Within rev-vdW-DF2, the net deposition reaction ZrBr₄ (g) + 4 SiH₃N(CH₃)₂ (g) -> ZrSi₂ (s) + 4 CH₃NCH₂ (g) + 2 SiBr₂ (g) + 8 H₂ (g) (remark: this method missed its lab check, putting depositions too far uphill) is found to have an electronic reaction energy of 8.60 eV, a reaction free energy with each gas at 1 bar (200 °C) of 2.17 eV, a reaction free energy with each gas at 1 bar (300 °C) of 1.05 eV and a reaction free energy with each gas at 1 bar (400 °C) of -0.09 eV.
5 MoOCl₄ (g) + 32 SiHCl₃ (g) → Mo₅Si₃ (s) + 29 SiCl₄ (g) + 11 H₂ (g) + 5 H₂O (g) was studied in r²SCAN+rVV10//rev-vdW-DF2 (remark: this method missed its lab check, putting depositions too far uphill), where its electronic reaction energy equals -15.60 eV, its reaction free energy with each gas at 1 bar (200 °C) equals -17.12 eV, its reaction free energy with each gas at 1 bar (300 °C) equals -17.49 eV and its reaction free energy with each gas at 1 bar (400 °C) equals -17.85 eV.
the reaction 2 Ni(iPr-amd)2(g) + 7/2 [AlCl3]2(g) + 13/2 H2(g) → Ni2Al3(s) + 4 Al(iPr-amd)Cl2(g) + 13 HCl(g) (iPr-amd: N,N'-diisopropylacetamidinate) was studied in RPBE//rev-vdW-DF2 (remark: this method missed its lab check, putting depositions too far uphill), where its electronic reaction energy equals 3.20 eV, its reaction free energy with each gas at 1 bar (200 °C) equals -0.63 eV, its reaction free energy with each gas at 1 bar (300 °C) equals -1.41 eV and its reaction free energy with each gas at 1 bar (400 °C) equals -2.19 eV.
Within optB88-vdW//rev-vdW-DF2, the reaction Ru(dmbd)(CO)3(g) + 2 HCHO(g) → Ru(s) + 3 C2H2(g) + 5 CO(g) + 4 H2(g) (dmbd: 2,3-dimethylbutadiene) (remark: this method missed its lab check, putting depositions too far uphill) is found to have an electronic reaction energy of 11.06 eV, a reaction free energy with each gas at 1 bar (200 °C) of 3.78 eV, a reaction free energy with each gas at 1 bar (300 °C) of 2.51 eV and a reaction free energy with each gas at 1 bar (400 °C) of 1.24 eV.
the reaction TaH3Cp2(g) + 2 SiH4(g) → TaSi2(s) + 5 C2H2(g) + 11/2 H2(g) was studied in r²SCAN+rVV10//rev-vdW-DF2 (remark: this method missed its lab check, putting depositions too far uphill), where its electronic reaction energy equals 10.60 eV, its reaction free energy with each gas at 1 bar (200 °C) equals 4.82 eV, its reaction free energy with each gas at 1 bar (300 °C) equals 3.75 eV and its reaction free energy with each gas at 1 bar (400 °C) equals 2.66 eV.
Within RPBE//rev-vdW-DF2, the reaction 2 WOCl4(g) + B2H6(g) → W(s) + WO2Cl2(g) + 2 BCl3(g) + 3 H2(g) (remark: this method missed its lab check, putting depositions too far uphill) is found to have an electronic reaction energy of -0.88 eV, a reaction free energy with each gas at 1 bar (200 °C) of -3.03 eV, a reaction free energy with each gas at 1 bar (300 °C) of -3.40 eV and a reaction free energy with each gas at 1 bar (400 °C) of -3.76 eV.
Within optB88-vdW//rev-vdW-DF2, the reaction Pt(CH3)2(CO)2(g) → Pt(s) + 1/3 C2H2(g) + 2 CO(g) + 4/3 CH4(g) (remark: this method missed its lab check, putting depositions too far uphill) is found to have an electronic reaction energy of 0.67 eV, a reaction free energy with each gas at 1 bar (200 °C) of -1.07 eV, a reaction free energy with each gas at 1 bar (300 °C) of -1.40 eV and a reaction free energy with each gas at 1 bar (400 °C) of -1.72 eV.
Within RPBE//rev-vdW-DF2, the reaction Cu(hfac)(vtms)(g) + 21/8 O3(g) → Cu(s) + vtms(g) + 5/4 CF4(g) + 7/8 CO2(g) + 23/8 CO(g) + 21/8 O2(g) + HF(g) (hfac: hexafluoroacetylacetonate, vtms: vinyltrimethylsilane, SiC5H12) (remark: this method missed its lab check, putting depositions too far uphill) is found to have an electronic reaction energy of -8.23 eV, a reaction free energy with each gas at 1 bar (200 °C) of -12.98 eV, a reaction free energy with each gas at 1 bar (300 °C) of -13.90 eV and a reaction free energy with each gas at 1 bar (400 °C) of -14.82 eV.
the reaction Ni(EtCp)2(g) + 1/2 Si2H6(g) → NiSi(s) + 2 cyclo[C(CHCH3)CHCHCHCH](g) + 5/2 H2(g) was studied in r²SCAN+rVV10//rev-vdW-DF2 (remark: this method missed its lab check, putting depositions too far uphill), where its electronic reaction energy equals 0.85 eV, its reaction free energy with each gas at 1 bar (200 °C) equals -1.33 eV, its reaction free energy with each gas at 1 bar (300 °C) equals -1.72 eV and its reaction free energy with each gas at 1 bar (400 °C) equals -2.10 eV.
the reaction 3 HfCl4(g) + 9/2 (CH3)2NNH2(g) → Hf3N4(s) + 9/2 CH3NCH2(g) + 12 HCl(g) + 1/2 NH3(g) was studied in RPBE//rev-vdW-DF2 (remark: this method missed its lab check, putting depositions too far uphill), where its electronic reaction energy equals 8.06 eV, its reaction free energy with each gas at 1 bar (200 °C) equals 0.45 eV, its reaction free energy with each gas at 1 bar (300 °C) equals -0.80 eV and its reaction free energy with each gas at 1 bar (400 °C) equals -2.06 eV.
Within rev-vdW-DF2, the reaction Co(acac)3(g) + 2 SiHCl3(g) + 21/2 H2(g) → CoSi2(s) + 2 CH3CCH(g) + 9/2 C2H4(g) + 6 HCl(g) + 6 H2O(g) (acac: acetylacetonate) (remark: this method missed its lab check, putting depositions too far uphill) is found to have an electronic reaction energy of 7.34 eV, a reaction free energy with each gas at 1 bar (200 °C) of 3.19 eV, a reaction free energy with each gas at 1 bar (300 °C) of 2.15 eV and a reaction free energy with each gas at 1 bar (400 °C) of 1.16 eV.
the reaction 21/2 [AlH(CH3)2]2(g) + 3 [CuI]3(g) → Cu9Al4(s) + 8 Al(CH3)3(g) + 9 Al(CH3)2I(g) + 21/2 H2(g) was studied in optB88-vdW//rev-vdW-DF2 (remark: this method missed its lab check, putting depositions too far uphill), where its electronic reaction energy equals -3.31 eV, its reaction free energy with each gas at 1 bar (200 °C) equals -13.36 eV, its reaction free energy with each gas at 1 bar (300 °C) equals -15.29 eV and its reaction free energy with each gas at 1 bar (400 °C) equals -17.23 eV.
Within optB88-vdW//rev-vdW-DF2, the reaction NiCp(NO)(g) + 5 H2O(g) → Ni(s) + 5 CO(g) + 15/2 H2(g) + NO(g) (remark: this method missed its lab check, putting depositions too far uphill) is found to have an electronic reaction energy of 8.13 eV, a reaction free energy with each gas at 1 bar (200 °C) of 1.71 eV, a reaction free energy with each gas at 1 bar (300 °C) of 0.72 eV and a reaction free energy with each gas at 1 bar (400 °C) of -0.30 eV.
Within optB88-vdW//rev-vdW-DF2, the reaction [CoCl2]2(g) + 8 SiHCl3(g) → Co2Si(s) + 7 SiCl4(g) + 4 H2(g) (remark: this method missed its lab check, putting depositions too far uphill) is found to have an electronic reaction energy of -5.21 eV, a reaction free energy with each gas at 1 bar (200 °C) of -5.34 eV, a reaction free energy with each gas at 1 bar (300 °C) of -5.33 eV and a reaction free energy with each gas at 1 bar (400 °C) of -5.33 eV.
Within optB88-vdW//rev-vdW-DF2, the reaction HfCl₄(g) + 3/2 Si₂H₆(g) → HfSi(s) + 2 SiCl₂(g) + 9/2 H₂(g) (remark: this method missed its lab check, putting depositions too far uphill) is found to have an electronic reaction energy of 3.49 eV, a reaction free energy with each gas at 1 bar (200 °C) of 1.05 eV, a reaction free energy with each gas at 1 bar (300 °C) of 0.59 eV and a reaction free energy with each gas at 1 bar (400 °C) of 0.13 eV.
Within RPBE//rev-vdW-DF2, the net deposition reaction MoI₄ (g) + 4 SiH₃Cl (g) -> MoSi₂ (s) + 2 SiCl₂ (g) + 6 H₂ (g) + 2 I2 (g) (remark: this method missed its lab check, putting depositions too far uphill) is found to have an electronic reaction energy of 2.44 eV, a reaction free energy with each gas at 1 bar (200 °C) of -0.44 eV, a reaction free energy with each gas at 1 bar (300 °C) of -0.98 eV and a reaction free energy with each gas at 1 bar (400 °C) of -1.51 eV.
the reaction Ni(iPr-amd)2(g) + 2 SiH4(g) → NiSi2(s) + 2 CH3CH(CH3)NCHCH3(g) + 2 CH3CN(g) + C2H2(g) + 6 H2(g) (iPr-amd: N,N'-diisopropylacetamidinate) was studied in rev-vdW-DF2 (remark: this method missed its lab check, putting depositions too far uphill), where its electronic reaction energy equals 3.93 eV, its reaction free energy with each gas at 1 bar (200 °C) equals -2.57 eV, its reaction free energy with each gas at 1 bar (300 °C) equals -3.73 eV and its reaction free energy with each gas at 1 bar (400 °C) equals -4.89 eV.
the reaction ScCp2Cl(g) + 5 Al(CH3)3(g) + 1/2 H2(g) → Al3Sc(s) + AlCp(g) + AlCl(g) + CpH(g) + 15 CH3(g) was studied in r²SCAN+rVV10//rev-vdW-DF2 (remark: this method missed its lab check, putting depositions too far uphill), where its electronic reaction energy equals 28.75 eV, its reaction free energy with each gas at 1 bar (200 °C) equals 20.11 eV, its reaction free energy with each gas at 1 bar (300 °C) equals 18.58 eV and its reaction free energy with each gas at 1 bar (400 °C) equals 17.08 eV.
the reaction Ir(C2H4)2(acac)(g) + 13/2 H2(g) → Ir(s) + 2 CO(g) + 7 CH4(g) (acac: acetylacetonate) was studied in r²SCAN+rVV10//rev-vdW-DF2 (remark: this method missed its lab check, putting depositions too far uphill), where its electronic reaction energy equals -5.49 eV, its reaction free energy with each gas at 1 bar (200 °C) equals -6.37 eV, its reaction free energy with each gas at 1 bar (300 °C) equals -6.69 eV and its reaction free energy with each gas at 1 bar (400 °C) equals -6.99 eV.
Within RPBE//rev-vdW-DF2, the reaction 5 AlH3(N(CH3)3)(g) + ZrBr4(g) → ZrAl3(s) + 2 AlHBr2(g) + 5 N(CH3)3(g) + 13/2 H2(g) (remark: this method missed its lab check, putting depositions too far uphill) is found to have an electronic reaction energy of -0.67 eV, a reaction free energy with each gas at 1 bar (200 °C) of -5.40 eV, a reaction free energy with each gas at 1 bar (300 °C) of -6.31 eV and a reaction free energy with each gas at 1 bar (400 °C) of -7.22 eV.
Within rev-vdW-DF2, the reaction 1/3 Pt(s) + CH3CH2I(g) → 1/3 PtI3(s) + 3/4 C(s) + 5/4 CH4(g) (remark: not checked against measurements) is found to have an electronic reaction energy of -1.06 eV, a reaction free energy with each gas at 1 bar (200 °C) of -1.07 eV, a reaction free energy with each gas at 1 bar (300 °C) of -1.07 eV and a reaction free energy with each gas at 1 bar (400 °C) of -1.06 eV.
the reaction 3 Rh(acac)3(g) + 4/3 Si3H8(g) → Rh3Si4(s) + 9 CH3CCH(g) + 9 CH2CO(g) + 5/6 H2(g) + 9 H2O(g) (acac: acetylacetonate) was studied in optB88-vdW//rev-vdW-DF2 (remark: this method missed its lab check, putting depositions too far uphill), where its electronic reaction energy equals 23.26 eV, its reaction free energy with each gas at 1 bar (200 °C) equals 3.07 eV, its reaction free energy with each gas at 1 bar (300 °C) equals -0.79 eV and its reaction free energy with each gas at 1 bar (400 °C) equals -4.62 eV.
the reaction 2/3 Al(CH3)3(g) + MoO2I2(g) → Mo(s) + 2/3 AlI3(g) + 2 CO(g) + 3 H2(g) was studied in r²SCAN+rVV10//rev-vdW-DF2 (remark: this method missed its lab check, putting depositions too far uphill), where its electronic reaction energy equals 3.21 eV, its reaction free energy with each gas at 1 bar (200 °C) equals 0.35 eV, its reaction free energy with each gas at 1 bar (300 °C) equals -0.13 eV and its reaction free energy with each gas at 1 bar (400 °C) equals -0.60 eV.
Within r²SCAN+rVV10//rev-vdW-DF2, the reaction 4 Al(CH3CH(CH2)CH3)3(g) + Cu(acac)2(g) → CuAl2(s) + 2 Al(CH3CH(CH2)CH3)2(acac)(g) + 4 CH3CH(CH3)CH3(g) + 4 CH3C(CH2)CH3(g) (acac: acetylacetonate) (remark: this method missed its lab check, putting depositions too far uphill) is found to have an electronic reaction energy of -5.67 eV, a reaction free energy with each gas at 1 bar (200 °C) of -9.23 eV, a reaction free energy with each gas at 1 bar (300 °C) of -9.94 eV and a reaction free energy with each gas at 1 bar (400 °C) of -10.63 eV.